compound & symmetry & method & remark & formation enthalpy [eV atom⁻¹] \\
\hline
CoCuIn3 & P3m1 & LDA & doubtful: it includes the strain energy of another functional's geometry & 0.0 \\